Calculated properties

Within HSE, interstitial H near the amorphous SiO2/β-Ga2O3(010) interface (0.0 Å into the β-Ga2O3 from interface 2, bonded to 1 O at charge +1, bonded to 1 Ga at charge -1) (remark: one site in one model; one charge is only metastable; the H stays a proton, with its electrons on the stack's own atoms; this method missed its lab check) is found to have a (+1/0) trap energy level above the β-Ga2O3 valence band (E_T − E_V) of 4.45 eV, a transition level below conduction band of β-Ga2O3 (+1/0) of -0.25 eV, a thermodynamic charge-state transition energy (+1/0) measured from the valence band top of amorphous SiO2 of 4.17 eV, a thermodynamic transition level (+1/0), energy below the conduction band minimum of amorphous SiO2 of 3.30 eV, a (0/-1) trap energy level above the β-Ga2O3 valence band (E_T − E_V) of 4.28 eV and a transition level below conduction band of β-Ga2O3 (0/-1) of -0.08 eV. Within r2SCAN+rVV10//rev-vdW-DF2, the reaction NH2* → NH* + H* on Si/Ti-terminated Ti5Si3(0001) (remark: the same calculation in rev-vdW-DF2 missed its lab check; run without spin, with rev-vdW-DF2's change with spin added; the program warned about an electronic state) is found to have a transition-state energy relative to the adsorbed reactant of 0.44 eV. Within DD-r2SCAN, the phosphorus-vacancy pair (P_C–V_C) in 4H-silicon carbide (at the h site of C and the k site of C, spin moment 0 μB in charge state +1 and 1 μB in charge state 0) (remark: one charge is never the lowest (negative U); such values missed their lab check) is found to have a Franck–Condon relaxation energy in charge state +1 after a vertical transition from charge state 0 of 0.69 eV, a Huang–Rhys factor in charge state +1, starting from the geometry of charge state 0 of 18, an effective vibrational energy ħΩ of the charge +1 state along the +1/0 configuration coordinate of 35 meV, a Franck–Condon relaxation energy in charge state 0 after a vertical transition from charge state +1 of 0.56 eV, a Huang–Rhys factor in charge state 0, starting from the geometry of charge state +1 of 17 and an effective vibrational energy ħΩ of the charge 0 state along the +1/0 configuration coordinate of 29 meV. The titanium-hydrogen pair (Ti_Al–H_i) in wurtzite aluminum nitride (charge +1, spin 1/2, about Cs symmetry, nucleus: Al with 4 N at 1.88 to 1.90 Å, 3.21 Å from the atom with the most spin) was studied in r2SCAN on HSE06 geometries (remark: this charge is never the stable one), where its ²⁷Al C_Q equals -1.56 MHz and its ∫(ρ↑ − ρ↓) dV over the atom's Voronoi cell equals 0.009 electrons. Within RPBE ΔSCF on r2SCAN+rVV10 geometries, a C atom (in C5H5; bonded to H and 2 C, and to Mo of the surface) of the adsorbed product of the step CoCp2 → Co(C5H5)* + C5H5* on adsorbate-free Mo (110) facet (coverage 0.89 × 10¹⁴ cm⁻²) (remark: its lab check passed, but had no case like this; the product may have lower forms) is found to have a C 1s binding energy (referenced to the Fermi level, calibrated to one measured line) of 284.07 eV. Within rev-vdW-DF2, NH3 on TaSi2(10-12) with Si termination and an N precoverage of 7.9 per nm² (slab area 1.53 × 10⁻¹⁴ cm² per cell) (remark: this method missed its lab check on clean surfaces; the surface itself rearranges; the search may have missed a lower arrangement of the layer; may include a further rebuilding of the surface) is found to have a surface binding energy of the adsorbate, E_b (negative if bound) of -1.51 eV and a weakening of adsorption relative to the clean surface (positive if weaker) of -0.63 eV. the aqueous cleavage of the W-O bond of WO2(OH)-OWO2OH (a cluster model of WO3) by F⁻ (6 further explicit waters, etchant at 1 mol/L, a path on which the metal first binds the new group) was studied in ωB97M-V/SMD//B3LYP-D4 (remark: this method missed its lab check; the change with temperature is unreliable; the metal has fewer neighbors than in many solids, so may react far more easily than its film; the metal may hold too few waters; ωB97M-V's barriers on metals are below measured ones; forms with a further bridge, which can be much lower, were left out), where its activation free energy at 80 °C (largest rise from the reactants or any earlier minimum) equals 46.1 kJ mol⁻¹ and its log10 k (Eyring, per bond, k in s⁻¹, 80 °C, 1 M etchant) equals 6.0. Vanadium at the titanium position in tetragonal strontium titanate (charge 0, spin 1/2, about C1 symmetry, nucleus: O with 1 Ti at 1.89 Å, 1 V at 1.99 Å and 2 Sr at 2.68 to 2.74 Å, 1.99 Å from the atom with the most spin, mean of 2 alike) was studied in HSE (remark: some of the distortion may be the host's own), where its ¹⁷O A-tensor eigenvalue of smallest magnitude equals -3.00 MHz, its ¹⁷O HFC principal value A_ii (second largest in magnitude) equals 5.27 MHz, its ¹⁷O principal hyperfine coupling constant (largest in magnitude) equals 6.36 MHz and its core-polarization contribution to the ¹⁷O isotropic hyperfine coupling constant equals 0.83 MHz. Within HSE06 on r2SCAN geometries, an O atom (bonded to 1 In, 1 Ga and 2 Zn; 3.33 Å from the defect) at an O vacancy (charge 0; the missing O was bonded to 1 In and 2 Zn; nearest metals Zn at 1.7 Å, Zn at 1.8 Å, In at 1.8 Å, In at 3.2 Å and Ga at 3.5 Å) in a-In–Ga–Zn–O with cation ratio In:Ga:Zn = 3:1:2 (remark: such values missed their lab check; a learned potential made the glass; the sign means little, as η is near 1) is found to have an oxygen-17 quadrupolar coupling C_Q of 1.56 MHz. Within harmonic transition-state theory on optB88-vdW//rev-vdW-DF2, the reaction SiHN(C(CH3)(NCH3))(CH3)* → Me-amd* + SiH* on Ni/Si-terminated NiSi(010) (axes b < a < c) (Me-amd: N,N'-dimethylacetamidinate) (remark: the same calculation in rev-vdW-DF2 missed its lab check on barriers) is found to have a log10(k_f/s⁻¹) at 200 °C of 8.6, a log10(k_f/s⁻¹) at 300 °C of 9.5, a log10(k_f/s⁻¹) at 400 °C of 10.1 and a base-10 logarithm of the per-site reverse rate constant in s⁻¹ at 300 °C and unit coverages of 3.6. Within harmonic transition-state theory on r2SCAN+rVV10//rev-vdW-DF2, the reaction CH2CH(CH2)O* + O* → CH2CH(CH)O* + OH* on Pt(111) (remark: the same calculation in rev-vdW-DF2 missed its lab check on barriers) is found to have a log10 of the forward rate constant in s⁻¹ at 200 °C, per site at unit coverages of -1.3, a log10 of the forward rate constant in s⁻¹ at 300 °C, per site at unit coverages of 1.2, a log10 of the forward rate constant in s⁻¹ at 400 °C, per site at unit coverages of 2.9 and a base-10 logarithm of the per-site reverse rate constant in s⁻¹ at 300 °C and unit coverages of 6.1. An In atom (bonded to 5 O; 3.19 Å from the defect) at an O vacancy holding one H (charge +1; as H on metal; the missing O was bonded to 2 In and 1 Ga; nearest metals In at 1.8 Å, In at 2.2 Å, Ga at 2.8 Å, In at 3.2 Å and In at 3.6 Å) in a-In–Ga–Zn–O with cation ratio In:Ga:Zn = 10:1:1 was studied in r²SCAN (remark: not checked against measurements; a learned potential made the glass; without the cell's charged background, about 0.2 eV higher per unit of positive charge; with the core hole its sign may differ), where its initial-state indium 1s core-electron binding energy minus its mean value in the film without defects equals 0.21 eV and its In 1s binding energy shift without final-state effects, relative to the same atom in the absence of the defect equals -0.03 eV. the prereaction complex for gas-phase formation of RuH(SH)(CO)3 from Ru(CO)3 and H2S by oxidative addition (OA) (total electron spin 0) was studied in PBE0-D3(BJ)//ωB97X-D3(BJ) (remark: not checked against measurements), where its relative enthalpy at 298 K (vs. separated reactants) equals -120.4 kJ mol⁻¹. the gas-phase reaction Ta(CH3)3(OH)Cl + H2O → Ta(CH3)3(OH)2 + HCl was studied in transition-state theory with Eckart tunneling on PW6B95-D3(BJ)//ωB97X-D3(BJ) (remark: the same calculation in ωB97M-V missed its lab check on rates), where its log10 of the bimolecular rate constant in cm³/(molecule·s) at 100 °C (high-pressure limit) equals -18.5, its log10 of the bimolecular rate constant in cm³/(molecule·s) at 200 °C (high-pressure limit) equals -17.4, its log10 of the bimolecular rate constant in cm³/(molecule·s) at 300 °C (high-pressure limit) equals -16.6 and its log10 of the bimolecular rate constant in cm³/(molecule·s) at 400 °C (high-pressure limit) equals -16.0. A Zn atom (bonded to 4 O; 2.44 Å from the defect) at interstitial H (charge +1; as a hydroxyl; nearest metals Zn at 2.4 Å, Zn at 2.6 Å, Ga at 2.6 Å, In at 2.8 Å and Ga at 2.8 Å) in amorphous In-Ga-Zn oxide (In:Ga:Zn = 1:1:2) was studied in r²SCAN (remark: not checked against measurements; a learned potential made the glass; without the cell's charged background, about 0.2 eV higher per unit of positive charge; with the core hole its sign may differ), where its initial-state zinc 1s core-electron binding energy minus its mean value in the film without defects equals 0.54 eV and its Zn 1s binding energy shift without final-state effects, relative to the same atom in the absence of the defect equals 0.52 eV. Within r²SCAN, Ga-site-doped GaSb (F-43m) with 5.5×10²⁰ Ge atoms per cm³ (3.12% of that sublattice) (periodic impurities in the neutral charge state, lattice vectors from r2SCAN+rVV10 before doping) (remark: the same calculation in HSE06 missed its lab check) is found to have a change in optical m* on switching on spin-orbit coupling for the pristine host in the rigid-band approximation (RBA) at the same n-type carrier density of 1 %.